Computed values

Formula	Symmetry	Method	Remark	Energy of mixing from LiBr and KBr in the Fm-3m structure [meV/atom]
cubic ordered K0.75Li0.25Br	Pm-3m	PBE+D3	doubtful: the cell and its end members may not have kept one structure	97.40